CNH₂ adsorbed on Ni-terminated δ-Ni₂Si(100) (axes b < a < c) / rev-vdW-DF2 / q_Bader(ads) -0.85 e / adsorption-induced work function change at a coverage of one adsorbate per 1.05 nm² -0.80 eV / highest harmonic vibrational frequency of the adsorbate 3439 cm⁻¹
Hf(HBr)(NH)Br3 adsorbed on Hf/N-terminated HfN(100) / rev-vdW-DF2 (remark: the program warned about an electronic state) / q_Bader(ads) -1.13 e / adsorption-induced work function change at a coverage of one adsorbate per 1.03 nm² 0.29 eV / highest harmonic vibrational frequency of the adsorbate 3423 cm⁻¹
AlCl₃ on Mo(110) bearing a (2×1) half layer of O at threefold sites, coverage 0.89 per nm², intact / r2SCAN+rVV10 (remark: at best metastable, as a reacted form is lower in r2SCAN+rVV10) / total Bader charge summed over the adsorbate atoms, net of nuclear charge 0.17 e / change in work function on adsorption (ΔΦ) 0.20 eV
iPrOH adsorbed on 4H-SiC(0001), with one H on each top Si atom, coverage 1.02 per nm², intact / r2SCAN+rVV10 / total Bader charge summed over the adsorbate atoms, net of nuclear charge -0.01 e / vacuum level shift ΔE_vac due to adsorption 0.07 eV
CH3CCHCCH3 adsorbed on Al-terminated θ-CuAl2(001) precovered with 10.9 O per nm², 1.46 nm² cell / rev-vdW-DF2 (remark: the surface itself rearranges; the layer has a lower arrangement that the search missed; may include a further rebuilding of the surface) / q_Bader(ads) -2.07 e / ΔΦ_ads 0.07 eV / highest harmonic vibrational frequency of the adsorbate 2982 cm⁻¹
CoCp(CO)2 adsorbed on bare CoSi2(111), ending in a Si-Co-Si trilayer, coverage 0.91 per nm², intact / r2SCAN+rVV10 (remark: partly dissociated, with a bond stretched by over 18%) / total Bader charge summed over the adsorbate atoms, net of nuclear charge -0.18 e / change in work function on adsorption (ΔΦ) -1.16 eV
H₂ on bare beta-Ga₂O₃(010), coverage 0.73 per nm², intact / r2SCAN+rVV10 (remark: the surface is metastable, as it has a lower form; at best metastable, as a reacted form is lower in r2SCAN+rVV10) / total Bader charge summed over the adsorbate atoms, net of nuclear charge 0.03 e / vacuum level shift ΔE_vac due to adsorption -0.15 eV
EtOH adsorbed on bare rutile TiO2(110), coverage 0.87 per nm², intact / r2SCAN+rVV10 / total Bader charge summed over the adsorbate atoms, net of nuclear charge 0.08 e / vacuum level shift ΔE_vac due to adsorption -0.79 eV
Mo(CH3NCH2) adsorbed on Si-terminated tetragonal MoSi2(112) / rev-vdW-DF2 / q_Bader(ads) -0.48 e / adsorption-induced work function change at a coverage of one adsorbate per 1.24 nm² -0.55 eV / highest harmonic vibrational frequency of the adsorbate 3049 cm⁻¹
O₃ on Ge(100)-(2×1) where every dimer carries one OH on one atom and one H on the other, the OH always on the same side of the row, coverage 0.78 per nm², intact / r2SCAN+rVV10 (remark: at best metastable, as a reacted form is lower in r2SCAN+rVV10; a bond of the surface opens) / total Bader charge summed over the adsorbate atoms, net of nuclear charge -1.36 e / vacuum level shift ΔE_vac due to adsorption 0.29 eV
CH3C(O)CHC(CH2)O adsorbed on Rh(111) precovered with 15.9 Si per nm², 1.57 nm² cell / rev-vdW-DF2 / q_Bader(ads) -2.64 e / ΔΦ_ads -0.48 eV / highest harmonic vibrational frequency of the adsorbate 3168 cm⁻¹
SiH₂I₂ adsorbed on hydroxylated α-quartz SiO₂(0001) with 9.7 geminal OH groups per nm², coverage 0.70 per nm², intact / r2SCAN+rVV10 / total Bader charge summed over the adsorbate atoms, net of nuclear charge 0.05 e / vacuum level shift ΔE_vac due to adsorption -0.10 eV
BCl3 adsorbed on hydroxylated monoclinic HfO2(-111), with 2.3 terminal OH, 2.3 bridging OH and 2.3 H2O per nm², coverage 0.76 per nm², intact / r2SCAN+rVV10 (remark: partly dissociated, with a bond stretched by over 18%; a bond of the surface opens) / total Bader charge summed over the adsorbate atoms, net of nuclear charge 0.04 e / vacuum level shift ΔE_vac due to adsorption 0.45 eV
CH₃CHCH adsorbed on the Si-terminated Mo₅Si₃(110) surface / rev-vdW-DF2 / q_Bader(ads) -0.50 e / adsorption-induced work function change at a coverage of one adsorbate per 1.01 nm² -0.40 eV / highest harmonic vibrational frequency of the adsorbate 3015 cm⁻¹
atomic S adsorbed on bare C54-TiSi2(001), coverage 0.64 per nm² / r2SCAN+rVV10 (remark: the thin slab distorts; the surface is metastable, as it has a lower form) / total Bader charge summed over the adsorbate atoms, net of nuclear charge -1.39 e / change in work function on adsorption (ΔΦ) 0.03 eV / absolute value of the Hirshfeld magnetic moment on the adsorbate 0.00 Bohr magnetons
CHCHCHCHC(ads) on Ir(211) / rev-vdW-DF2 / q_Bader(ads) -0.54 e / adsorption-induced work function change at a coverage of one adsorbate per 1.09 nm² -0.58 eV / highest harmonic vibrational frequency of the adsorbate 3056 cm⁻¹